| Compound | Symmetry | Theory | Result |
|---|---|---|---|
| CaTl5PbH | P4/nmm | r2SCAN+rVV10 | signed spin polarisation of the current (majority +, minority −) 0.0 %; rms group velocity of electrons at the Fermi energy 7.59 10⁵ m/s; smallest principal plasma frequency 1.40 eV; ρλ figure of merit 19.4 10⁻¹⁶ Ω m²; best-axis ρλ product 13.7 10⁻¹⁶ Ω m²; ρ × λ (worst-case axis) 114.8 10⁻¹⁶ Ω m² |
| Ba-Pt-Bi compound BaPt2Bi2 | P4/nmm, #129 | r2SCAN+rVV10 | signed spin polarisation of the current (majority +, minority −) 0.0 %; rms group velocity of electrons at the Fermi energy 5.17 10⁵ m/s; smallest principal plasma frequency 1.98 eV; ρλ figure of merit 18.3 10⁻¹⁶ Ω m²; best-axis ρλ product 13.3 10⁻¹⁶ Ω m²; ρ × λ (worst-case axis) 70.4 10⁻¹⁶ Ω m² |
| Ti3InN | Pm-3m | r²SCAN | signed spin polarisation of the current (majority +, minority −) 0.0 %; smallest principal plasma frequency 1.02 eV; ωp (maximum over directions) 1.02 eV; ρλ figure of merit 67.0 10⁻¹⁶ Ω m²; best-axis ρλ product 67.0 10⁻¹⁶ Ω m²; ρ × λ (worst-case axis) 67.0 10⁻¹⁶ Ω m² |
| yttrium nickel carbide (YNiC2) | Amm2, #38 | r2SCAN+rVV10 | signed spin polarisation of the current (majority +, minority −) 0.0 %; rms group velocity of electrons at the Fermi energy 4.26 10⁵ m/s; smallest principal plasma frequency 1.91 eV; ρλ figure of merit 20.9 10⁻¹⁶ Ω m²; best-axis ρλ product 10.2 10⁻¹⁶ Ω m²; ρ × λ (worst-case axis) 60.5 10⁻¹⁶ Ω m² |
| yttrium phosphide (Y3P) | Pnma, #62 | r²SCAN | signed spin polarisation of the current (majority +, minority −) 0.0 %; smallest principal plasma frequency 1.07 eV; ωp (maximum over directions) 1.29 eV; ρλ figure of merit 64.3 10⁻¹⁶ Ω m²; best-axis ρλ product 52.0 10⁻¹⁶ Ω m²; ρ × λ (worst-case axis) 77.4 10⁻¹⁶ Ω m² |
| PdTe2 | P-3m1 | PBEsol | signed spin polarisation of the current (majority +, minority −) 0.0 %; average basal-plane plasma frequency ωpl 5.85 eV |
| Pr-Pt compound PrPt | Cmcm, #63 | r2SCAN+rVV10 | signed spin polarisation of the current (majority +, minority −) 0.0 %; rms group velocity of electrons at the Fermi energy 6.43 10⁵ m/s; smallest principal plasma frequency 4.17 eV; ρλ figure of merit 11.8 10⁻¹⁶ Ω m²; best-axis ρλ product 9.0 10⁻¹⁶ Ω m²; ρ × λ (worst-case axis) 18.5 10⁻¹⁶ Ω m² |
| neodymium iridium boride (NdIr4B4) | P42/n, #86 | r2SCAN+rVV10 | signed spin polarisation of the current (majority +, minority −) 0.0 %; rms group velocity of electrons at the Fermi energy 3.47 10⁵ m/s; smallest principal plasma frequency 1.67 eV; ρλ figure of merit 29.8 10⁻¹⁶ Ω m²; best-axis ρλ product 15.8 10⁻¹⁶ Ω m²; ρ × λ (worst-case axis) 53.2 10⁻¹⁶ Ω m² |
| lanthanum osmium iodide (La2Os2I) | P63/mmc, #194 | r2SCAN+rVV10 | signed spin polarisation of the current (majority +, minority −) -5 %; rms group velocity of electrons at the Fermi energy 2.07 10⁵ m/s; smallest principal plasma frequency 1.32 eV; ρλ figure of merit 22.9 10⁻¹⁶ Ω m²; best-axis ρλ product 18.1 10⁻¹⁶ Ω m²; ρ × λ (worst-case axis) 48.9 10⁻¹⁶ Ω m² |
| Nb3AsSe3 | P63/m, #176 | r2SCAN+rVV10 | signed spin polarisation of the current (majority +, minority −) 0.0 %; rms group velocity of electrons at the Fermi energy 2.25 10⁵ m/s; smallest principal plasma frequency 1.40 eV; ρλ figure of merit 36.1 10⁻¹⁶ Ω m²; best-axis ρλ product 20.7 10⁻¹⁶ Ω m²; ρ × λ (worst-case axis) 57.4 10⁻¹⁶ Ω m² |
| sodium scandium selenide (NaSc4Se5) | R3m, #160 | r2SCAN+rVV10 | signed spin polarisation of the current (majority +, minority −) 0.0 % |
| titanium nickel ruthenium phosphide (Ti3Ni16Ru4P6) | I4mm, #107 | r²SCAN | signed spin polarisation of the current (majority +, minority −) 0.0 %; smallest principal plasma frequency 1.17 eV; ωp (maximum over directions) 1.47 eV; ρλ figure of merit 32.6 10⁻¹⁶ Ω m²; best-axis ρλ product 29.2 10⁻¹⁶ Ω m²; ρ × λ (worst-case axis) 42.5 10⁻¹⁶ Ω m² |